[WC] Ge2SbGaTe5 (P3m1): density of states within about 0.2 eV of the Fermi level = 0.283 states/eV per atom
[PBEsol] WGe (P213), on the lattice of RuGe: density of states within about 0.2 eV of the Fermi level = 0.569 states/eV per atom
[LDA] Ga3AlN2P2 (Cm), [010] axis strained by -2.4%, remaining dimensions unchanged: density of states within about 0.2 eV of the Fermi level = 0.048 states/eV per atom, energy relative to the unstrained cell = 6.346 meV/atom, uniaxial stress, positive in tension = -5.554 GPa
[GFN1-xTB (tight binding)] NbSeS, free-standing 2D crystal, constrained to the MoSeS lattice: density of states within about 0.2 eV of the Fermi level = 1.550 states/eV per atom
[r2SCAN+rVV10] NbN (Fm-3m): density of states within about 0.2 eV of the Fermi level = 0.455 states/eV per atom, mean Fermi velocity = 8.641 10⁵ m/s
[optB88-vdW] Li2MgSnGe2 (R3m), +0.8% biaxial strain in the (0001) plane: density of states within about 0.2 eV of the Fermi level = 0.162 states/eV per atom
[r2SCAN] AsBNP (P3m1): density of states within about 0.2 eV of the Fermi level = 0.248 states/eV per atom, mean Fermi velocity = 4.395 10⁵ m/s
[PBE] TaGeSi (P4/mmm), on the lattice of WGeSi: density of states within about 0.2 eV of the Fermi level = 0.250 states/eV per atom
[PW91] TaNbV2N4 (Pmm2), (001) biaxial strain, ε = +2%: density of states within about 0.2 eV of the Fermi level = 0.106 states/eV per atom
[SCAN] CoCuAl (F-43m): density of states within about 0.2 eV of the Fermi level = 1.063 states/eV per atom, mean Fermi velocity = 3.120 10⁵ m/s, spin polarisation near the Fermi level = -64.01 %, largest spin moment on one atom = 1.643 μB
[r2SCAN] hcp Ru (P63/mmc): density of states within about 0.2 eV of the Fermi level = 0.756 states/eV per atom
[WC] HfNbCN (P3m1), constrained to the TaNbCN lattice: density of states within about 0.2 eV of the Fermi level = 0.639 states/eV per atom, mean Fermi velocity = 3.094 10⁵ m/s